## amorphous HfO2 with 6.7 OH/nm², reaction O-H* + Hf(NMe2)4 → O-Hf(NMe2)3* + HNMe2 (Hf(NMe2)4 = tetrakis(dimethylamido)hafnium) at a full inhibitor layer of trimethoxy(phenyl)silane (bound by SiPh(OMe)3 + H* → SiC8H11O2* + CH4O; 2.5 per nm²), 1.19 nm² periodic slab model
HSE06-D3(BJ)//r2SCAN+rVV10 results
remark: not checked against measurements; from a constrained structure, not a true saddle; one patch of a glass that a learned potential made
ETS − E(separated reactants): 3.87 eV
barrier height measured from the adsorbed state: 4.75 eV
ΔE‡ shift of the TS level by the inhibitor (inhibited − uninhibited, best site on each): 5.93 eV